Simulation summary

Formula; Space group; Case; Functional; Remark; Result
ZrSnSe4; C2/m; on the lattice of ZrTiSe4; rVV10; -; mean density of states in a window of roughly ±0.2 eV centred on EF 0.288 states/eV per atom
Sn2AsSe; No. 166; -; r2SCAN; -; "mean density of states in a window of roughly ±0.2 eV centred on EF 0.510 states/eV per atom; average electron speed at the Fermi level 6.989 10⁵ m/s"
intermetallic MgTaNi2; No. 123; -; mBEEF; -; "mean density of states in a window of roughly ±0.2 eV centred on EF 0.493 states/eV per atom; average electron speed at the Fermi level 4.289 10⁵ m/s"
intermetallic NbCuAg; No. 194; -; r²SCAN+SOC; -; mean density of states in a window of roughly ±0.2 eV centred on EF 0.305 states/eV per atom
Ni2CuSn; I4/mmm; -1% biaxial strain in the (001) plane; r2SCAN; -; "mean density of states in a window of roughly ±0.2 eV centred on EF 0.510 states/eV per atom; average electron speed at the Fermi level 5.531 10⁵ m/s; strain-induced change in total energy 0.220 meV atom⁻¹; average in-plane normal stress (+ tensile, − compressive) -0.877 GPa"
SrScSb; I4/mmm; -; r2SCAN; -; mean density of states in a window of roughly ±0.2 eV centred on EF 1.122 states/eV per atom
NiAs-type NbS; P63/mmc; -; PBEsol; -; "mean density of states in a window of roughly ±0.2 eV centred on EF 0.664 states/eV per atom; average electron speed at the Fermi level 5.392 10⁵ m/s; isotropically averaged Drude plasma energy 6.317 eV; intraband plasma energy for polarisation parallel to the basal plane 6.395 eV; unscreened plasma frequency along c 6.159 eV; direction-averaged ρλ 7.727 10⁻¹⁶ Ω m²"
CaCr2As2 (calcium chromium arsenide); No. 164; -; HSE06; not the ground state; "mean density of states in a window of roughly ±0.2 eV centred on EF 0.198 states/eV per atom; spin polarization P close to the Fermi level 100 %; modulus of rigidity (Hill average) 32.69 GPa; isotropic Young's modulus in the Voigt–Reuss–Hill (VRH) scheme 83.44 GPa; elastic stiffness coefficient c11 107.7 GPa; elastic stiffness coefficient c12 51.96 GPa"
Nb2WMo; P4/mmm; -; r2SCAN; -; "mean density of states in a window of roughly ±0.2 eV centred on EF 0.596 states/eV per atom; average electron speed at the Fermi level 7.452 10⁵ m/s; isotropically averaged Drude plasma energy 7.971 eV; intraband plasma energy for polarisation parallel to the basal plane 8.012 eV; unscreened plasma frequency along c 7.888 eV; direction-averaged ρλ 7.107 10⁻¹⁶ Ω m²"
intermetallic Ti3Zn2Ga; No. 123; -0.75% biaxial strain in the (001) plane; r2SCAN; -; "mean density of states in a window of roughly ±0.2 eV centred on EF 0.894 states/eV per atom; strain-induced change in total energy 0.616 meV atom⁻¹; average in-plane normal stress (+ tensile, − compressive) -0.996 GPa"
intermetallic Nb2Ru; No. 164; at 6 GPa; LDA; -; mean density of states in a window of roughly ±0.2 eV centred on EF 0.490 states/eV per atom
MoPAs; No. 36; -; LDA; -; mean density of states in a window of roughly ±0.2 eV centred on EF 0.172 states/eV per atom
intermetallic IrCu3; No. 221; -; HSE06; doubtful; mean density of states in a window of roughly ±0.2 eV centred on EF 0.553 states/eV per atom
ordered GaAs0.4Sb0.6; No. 160; -; optB86b-vdW; -; mean density of states in a window of roughly ±0.2 eV centred on EF 0.036 states/eV per atom
intermetallic Ag5Al; No. 123; -0.75% uniaxial strain along [100]; r²SCAN+rVV10; -; mean density of states in a window of roughly ±0.2 eV centred on EF 0.272 states/eV per atom
NbNi2Si2; P4/mbm; -; LAK; -; mean density of states in a window of roughly ±0.2 eV centred on EF 0.607 states/eV per atom